{"compound": "ScAu2AgGa2", "space_group": "P-3m1", "system": "Hf substituting for Sc, 1 in 6", "method": "r2SCAN+SOC", "remark": "doubtful: it includes the strain energy of another functional's geometry", "substitution energy [eV]": 0.92}
{"compound": "Zr2PdCu3In2", "space_group": "P-4m2", "system": "Ag substituting for In, 1 in 8", "method": "r2SCAN meta-GGA", "substitution energy [eV]": 0.87}
{"compound": "CaPtSiGe2", "space_group": "I4mm, #107", "system": "Sc atom occupying a Ca lattice site, 1 out of 5", "method": "GGA-PBEsol", "substitution energy [eV]": 0.76}
{"compound": "SrCu", "space_group": "Pnma, #62", "system": "Hf atom occupying a Sr lattice site (7-fold site), 1 out of 16", "method": "GGA-PBEsol", "substitution energy [eV]": 1.28}
{"compound": "Li2CaGe", "space_group": "Fm-3m, #225", "system": "Zn atom occupying a Li lattice site, 1 out of 32", "method": "r2SCAN+SOC", "remark": "doubtful: it includes the strain energy of another functional's geometry", "substitution energy [eV]": 1.05}
{"compound": "Pt2BiTe3", "space_group": "P-3m1, #164", "system": "Sn atom occupying a Bi lattice site, 1 out of 6", "method": "r2SCAN meta-GGA", "substitution energy [eV]": -0.14}
{"compound": "K7NbAs4", "space_group": "Pmn2_1, #31", "system": "Sr atom occupying a K lattice site (3-fold site), 1 out of 14", "method": "r2SCAN+D3(BJ)-ATM", "remark": "doubtful: it includes the strain energy of another functional's geometry", "substitution energy [eV]": 0.04}
{"compound": "Sc2Ni2O7", "space_group": "Fd-3m, #227", "system": "Pt atom occupying a Ni lattice site, 1 out of 8", "method": "r2SCAN+rVV10", "substitution energy [eV]": 0.90}
{"compound": "Ga7P2As4Sb", "space_group": "R3m, #160", "system": "Pb atom occupying a Ga lattice site (site 3 of 7), 1 out of 21", "method": "mBEEF", "remark": "doubtful: it includes the strain energy of another functional's geometry", "substitution energy [eV]": 1.91}
{"compound": "BaSr3O4", "space_group": "Cmmm", "system": "Y substituting for Ba, 1 in 4", "method": "GGA-PBEsol", "substitution energy [eV]": -1.15}
{"compound": "SrB2PtO6", "space_group": "R-3", "system": "Al substituting for B, 1 in 8", "method": "GGA-PBEsol", "substitution energy [eV]": -0.28}
{"compound": "FePt2Ni", "space_group": "P4/mmm, #123", "system": "Mn atom occupying a Fe lattice site, 1 out of 8", "method": "r2SCAN meta-GGA", "substitution energy [eV]": -0.82}
{"compound": "YAlCO", "space_group": "P6_3mc, #186", "system": "Si atom occupying a C lattice site, 1 out of 8", "method": "DFT-LDA", "remark": "doubtful: it includes the strain energy of another functional's geometry", "substitution energy [eV]": 1.43}
{"compound": "GeSb2Se2Te2", "space_group": "Cm", "system": "As substituting for Te (next to 3 Sb), 1 in 12", "method": "r2SCAN+rVV10", "substitution energy [eV]": 0.27}
{"compound": "La2Cu2O5", "space_group": "Pbam, #55", "system": "B atom occupying a Cu lattice site, 1 out of 8", "method": "HSE06 hybrid DFT", "substitution energy [eV]": -4.58}
{"compound": "In3Ga5P8", "space_group": "Amm2", "system": "Si substituting for P (site 1 of 5), 1 in 16", "method": "r2SCAN meta-GGA", "remark": "doubtful", "substitution energy [eV]": 1.85}
{"compound": "Rb2ZrCl4Br2", "space_group": "C2/m, #12", "system": "In atom occupying a Zr lattice site, 1 out of 4", "method": "r2SCAN meta-GGA", "substitution energy [eV]": 5.77}
{"compound": "Y8Sb3Te4", "space_group": "C2/m", "system": "As substituting for Sb (site 1 of 2), 1 in 6", "method": "GGA-PBEsol", "substitution energy [eV]": -0.88}
{"compound": "A15 Cr3Ge", "system": "Cd atom occupying a Ge lattice site, 1 out of 8", "method": "r2SCAN meta-GGA", "substitution energy [eV]": 3.02}
{"compound": "In8P5As3", "space_group": "P3m1", "system": "Si substituting for P (site 5 of 5), 1 in 15", "method": "GAM", "remark": "doubtful: it includes the strain energy of another functional's geometry", "substitution energy [eV]": 1.61}
{"compound": "Ba2PtCu", "space_group": "R3m, #160", "system": "Rb atom occupying a Ba lattice site (site 1 of 2), 1 out of 14", "method": "GGA-PBEsol", "substitution energy [eV]": 1.02}
{"compound": "Hf3CrAl2C2", "space_group": "P3m1, #156", "system": "Si atom occupying a C lattice site (next to 3 Cr and 3 Hf), 1 out of 8", "method": "r2SCAN meta-GGA", "remark": "doubtful", "substitution energy [eV]": 1.43}
{"compound": "Ta2O5", "space_group": "Cmmm, #65", "system": "Pd atom occupying a Ta lattice site, 1 out of 8", "method": "r2SCAN+rVV10", "substitution energy [eV]": 11.77}
{"compound": "β-Ti3Au", "space_group": "Pm-3n, #223", "system": "Hf atom occupying an Au lattice site, 1 out of 8", "method": "PET-OMat-S (machine-learned potential)", "substitution energy [eV]": 2.21}
{"compound": "Ba4Ag2Ga", "space_group": "R-3m, #166", "system": "Cd atom occupying an Ag lattice site, 1 out of 8", "method": "HSE06 hybrid DFT", "substitution energy [eV]": -0.14}
{"compound": "alpha-CuInSe2", "system": "Bi atom occupying an In lattice site, 1 out of 8", "method": "GGA-PBEsol", "substitution energy [eV]": 1.27}
{"compound": "RbKPb2I6", "space_group": "R3", "system": "S substituting for I (site 1 of 2), 1 in 18", "method": "vdW-DF-C09", "remark": "doubtful: it includes the strain energy of another functional's geometry", "substitution energy [eV]": 2.03}
{"compound": "4Ha-NbSe2", "system": "Te atom occupying a Se lattice site (site 3 of 4), 1 out of 24", "method": "r2SCAN+D3(BJ)", "substitution energy [eV]": 0.77}
{"compound": "Zn2SiO4", "space_group": "I-42d, #122", "system": "Ge atom occupying a Zn lattice site, 1 out of 8", "method": "HSE06 hybrid DFT", "remark": "doubtful: it includes the strain energy of another functional's geometry", "substitution energy [eV]": 2.66}
{"compound": "Co", "space_group": "Fm-3m", "system": "Sc substituting for Co, 1 in 27", "method": "SevenNet-l3i5 (machine-learned potential)", "substitution energy [eV]": -0.38}
{"compound": "PdBi2MnO6", "space_group": "R3, #146", "system": "Fe atom occupying a Mn lattice site, 1 out of 4", "method": "GGA-PBEsol", "remark": "not the ground state; doubtful", "substitution energy [eV]": 1.28}
{"compound": "B20 CoSi", "space_group": "P213", "system": "Nb substituting for Si, 1 in 16", "method": "AM05", "remark": "doubtful: it includes the strain energy of another functional's geometry", "substitution energy [eV]": 1.95}